Calculated properties

HSEsol gives Cu$_2$CdZrTe$_4$ in P$\bar{4}$2m a net spin moment of 0.00 μB/atom.
DFT-r2SCAN gives LaO$_2$ in C2/m a net spin moment of 0.00 μB/atom.
DFT-r2SCAN gives Ni$_2$PdBe$_2$ in P4/mmm a net spin moment of 0.00 μB/atom.
r²SCAN+rVV10 predicts that RbPdTe in P4/nmm has a net spin moment of 0.00 μB/atom.
DFT-PBE gives Hf$_3$Co$_7$B$_2$ in R$\bar{3}$m a net spin moment of 0.00 μB/atom.
vdW-DF-cx predicts that TlCaI$_3$ in R3c has a net spin moment of 0.00 μB/atom.
DFT-PBE predicts that GeTa$_2$O$_6$ in C2/c has a net spin moment of 0.00 μB/atom.
r²SCANh gives Fe$_2$O(AsO$_4$) in I4$_1$/amd a net spin moment of 0.00 μB/atom.
DFT-PBE gives LiScSiO$_4$ in Cmcm a net spin moment of 0.00 μB/atom.
r²SCAN+rVV10 gives Ba2Tb2(CN2)5 in Cmcm (remark: 4f moments left out) a net spin moment of 0.00 μB/atom.
DFT-r2SCAN gives MgSn2F6 in Pa-3 a net spin moment of 0.00 μB/atom.
DFT-PBE predicts that BCN in R3m has a net spin moment of 0.00 μB/atom.
DFT-r2SCAN gives Os$_3$Sb$_2$As$_4$ in P2$_1$ a net spin moment of 0.00 μB/atom.
DFT-PBE gives YNiAl$_4$Ge$_2$ in R$\bar{3}$m a net spin moment of 0.00 μB/atom.
DFT-PBE gives Ta$_3$WB$_3$ in Cmcm a net spin moment of 0.00 μB/atom.
DFT-r2SCAN gives YHf2CuGa2 in Cmcm a net spin moment of 0.00 μB/atom.
DFT-r2SCAN gives La$_3$FeSb$_6$ in C222 a net spin moment of 0.00 μB/atom.
DFT-PBE predicts that Cs$_2$NaYCl$_6$ in Fm$\bar{3}$m has a net spin moment of 0.00 μB/atom.
r²SCANh predicts that VO2 in P21/c has a net spin moment of 0.33 μB/atom.
DFT-r2SCAN gives DyMnC$_2$ in Amm2 (remark: 4f moments left out) a net spin moment of 0.62 μB/atom.
r²SCAN+rVV10 predicts that CuNBr in Cmce has a net spin moment of 0.00 μB/atom.
DFT-r2SCAN predicts that Na2Au3Cd14 in R-3m has a net spin moment of 0.00 μB/atom.
DFT-r2SCAN gives Li$_7$TlBi$_2$Te in I4mm a net spin moment of 0.00 μB/atom.
DFT-r2SCAN predicts that MnBe in Pm$\bar{3}$m has a net spin moment of 1.39 μB/atom.